DFT results

1. Ba2CuNiO4 [C2/m], -2% biaxial strain in the (001) plane: TASK maximum site-projected spin moment 0.517 μB
2. B-gadolinium(III) oxide: DFT (r2SCAN) maximum site-projected spin moment 6.917 μB
3. SrMo2O4 [I4_1/amd]: LDA+U maximum site-projected spin moment 2.472 μB
4. CuSiO3 [Pmma], -0.5% biaxial strain in the (001) plane: r2SCAN-L (remark: not the ground state) maximum site-projected spin moment 0.667 μB
5. K2FeGeTe4 [I-42m], +0.5% uniaxial strain along [001]: M06-SX maximum site-projected spin moment 3.639 μB, strain energy 0.191 meV per atom, longitudinal stress in uniaxial tension (+) or compression (−) 0.318 GPa
6. NiAgC4N4 [Cmcm]: r2SCAN+D3(BJ) (remark: doubtful: two programs disagree under rVV10) maximum site-projected spin moment 0.564 μB
7. MgMnC2O6 [R-3], -1% biaxial strain in the (10-10) plane: M08-SO maximum site-projected spin moment 4.595 μB
8. VWSe2Te2 [P-6m2]: hybrid DFT (HSE06) maximum site-projected spin moment 1.350 μB
9. NaFeO6Cl [P312]: AM05 maximum site-projected spin moment 1.601 μB
10. CoFeO3 [R3c]: DFT (r2SCAN) maximum site-projected spin moment 3.829 μB
11. NiPtCl6 [R-3]: LAK maximum site-projected spin moment 1.587 μB
12. Cs2KMoBrF5 [I4mm], +3% biaxial strain in the (001) plane, other dimensions held: r2SCAN+D3(BJ)-ATM maximum site-projected spin moment 1.956 μB, strain energy 7.455 meV per atom, average in-plane stress (σ_xx + σ_yy)/2 (tensile > 0) 1.540 GPa